Computed values

| Crystal | Space group | System | Method | Remark | Result |
|---|---|---|---|---|---|
| Mo | Im-3m | Ti-F pair (Ti on Mo's site and F off-centre on a vacant Mo site), 108-site supercell, 2.06 Å apart, on lattice sites 3.15 Å apart, sharing 4 host neighbours, F beside 4 Mo | PBEsol on rescaled r2SCAN geometries | the same calculation in r2SCAN missed its lab check on indium's pairs in Cu and Ag; may include binding to the vacancy beside F | E_bind (> 0 attractive, < 0 repulsive) 0.331 eV |
| 4H-SiC | P63mc | Tc on Si's site, 4H polytype, charge 0, spin 1/2, on the quasi-cubic site of Si, about C1 symmetry, nucleus: Si with 4 C at 1.88 to 1.89 Å, 3.09 Å from the atom with the most spin, mean of 2 alike | DD-PBE0 on HSE06 geometries | - | integrated spin magnetization in the atom's Voronoi volume 0.017 electrons |
| reaction Ru(C6H6)(chd)* → Ru(chd)* + C6H6* on Al-terminated RuAl(100) precovered with 4.3 C2H5 per nm² | - | 1.61 nm² cell, chd: 1,3-cyclohexadiene | harmonic transition-state theory on rev-vdW-DF2 | this method missed its lab check on clean surfaces' barriers; the barrier may be too high, as the path starts above the reactants' lowest state; the saddle has no imaginary mode on a rigid slab; may be too fast, as any rise to the separated fragments isn't counted | log10 of the forward rate constant in s⁻¹ at 200 °C -8.0; log10 of the forward rate constant in s⁻¹ at 300 °C -4.6; log10 of the forward rate constant in s⁻¹ at 400 °C -2.2; log10 of the probability of reaction per impinging gas molecule at 300 °C, provided the layer does not block it -18.0 |
| the reaction Cu(hfac)(cod)* → Cu(cyclo[CH2CH2CHCHCH2CHCHCH])(hfac)* + H* on Al/Cu-terminated θ-CuAl2(101) | - | cod: 1,5-cyclooctadiene, hfac: hexafluoroacetylacetonate | harmonic transition-state theory on optB88-vdW//rev-vdW-DF2 | the same calculation in rev-vdW-DF2 missed its lab check on barriers; a bond is so stretched that an adsorbate may be little more than its pieces; it probably has a faster way to split; further bonds break past the saddle | log10 k_b (s⁻¹ per site, unit coverages) at 300 °C 3.4 |
| a-SiBCN (8 at.% H, Si28B24N54C8H10 supercell) | - | reaction B-C + CH3OH → B-OCH3 + H-C of one molecule with one B-C bond, at one 1.53 Å bond picked for a low transition state, with the attacked B bonded to 2 N and 1 C, and the leaving C to 2 B and 2 Si at angles of 86°, 113° and 129° to the bond, at the transition state | r2SCAN+rVV10 | the glass is a bond-switching model | Bader effective charge of the B being attacked 2.24 e; QTAIM charge of the leaving C atom -2.49 e; net Bader charge on the reacting molecule's O -1.25 e; Bader effective charge of the H atom that undergoes transfer 0.46 e |
| a 4-atom Nb cluster on bare α-Al2O3(0001) | - | lowest form found, unreacted with the surface | rev-vdW-DF2 | the same calculation in r2SCAN+rVV10 missed its lab check; the flat form isn't level | energy per atom to break the cluster up completely into isolated adatoms on the surface 1.78 eV; detachment energy of one atom to an isolated adatom 2.41 eV; ΔE per atom relative to bulk metal 2.11 eV; fragmentation energy into adsorbed clusters of 2 and 2 atoms 3.61 eV |
| zinc-blende SiGe | F-43m | S on Si's site, an ordered alloy, charge +1, Td symmetry | RPBE at r2SCAN's lattice | the cell may be too small | average distance between the defect S and its 4 neighbouring Ge atoms in a supercell of 64 lattice sites sampled at a single k-point 2.517 Å |
| diamond cubic Si | Fd-3m | Au on Si's site next to interstitial vanadium (V, which isn't a vacancy), charge +2, spin 1, about C2v symmetry, nucleus: Si with 3 Si at 2.35 to 2.39 Å, 1 V at 2.45 Å and 1 Au at 2.48 Å, 2.45 Å from the atom with the most spin, mean of 2 alike | HSE06 | - | integrated spin magnetization in the atom's Voronoi volume -0.122 electrons; spin-up minus spin-down s occupation in the atom's PAW sphere -0.011 electrons; atomic p spin population ρ_p (PAW sphere) -0.067 electrons; atomic d spin population ρ_d (PAW sphere) 0.008 electrons |
| rutile stannic oxide | No. 136 | Li interstitial, charge +1, no free-carrier scattering, averaged over directions | PBEsol (partly with r2SCAN force constants) + T-matrix and Boltzmann transport | the same calculation in r2SCAN missed its lab check on dopants that give free carriers; the defect's scattering is probably a little low | critical defect concentration for a 10% drop in κ_L at 300 K 6.3e+19 cm⁻³ |
| H_i defect in amorphous In-Ga-Sn-Zn oxide (In:Ga:Sn:Zn = 2:1:1:2) | - | 145-atom sample no. 6 | r2SCAN | a learned potential made the glass; not checked against measurements; the RPA puts such levels lower in energy; the trap may ionise in a larger cell | E_CBM − ε(+1/-1), each charge state in its own ground-state site -1.08 eV |
| interstitial O near the interface of Al2SiO5 on GaN(0001) | - | 4.6 Å into the amorphous Al2SiO5 from interface 2, the N face, (000-1), of GaN against Al2SiO5, bonded to 2 Al + 1 O at charge 0, bonded to 2 Al at charge -2 | HSE06 | one site in one model; a metastable level; includes a wider rearrangement of the stack; the defect moves or rebonds away from this site; its depth differs with its charge; this method missed its lab check; includes rebonding | vertical transition level relative to the valence band maximum of GaN, q = -1 → -2 3.74 eV; ionic relaxation energy in charge state -2 after a vertical transition from charge state -1 2.80 eV; mass-weighted atomic displacement on charge capture or emission, ΔQ (-1/-2) 20.2 amu^½ Å |
| zinc-blende gallium(III) arsenide | No. 216 | As-site vacancy next to a H interstitial, net spin 0 μB at charge +2 and 1 μB at charge +1, in a metastable form at charge +1 | DD-r2SCAN + one-dimensional multiphonon theory with HSE06 coupling | one charge is never the lowest (negative U); from an extrapolated curve; such values missed their lab check badly, and real capture can be far faster | direct multiphonon hole capture cross-section at 300 K, charge state +1 6.3e-16 cm² |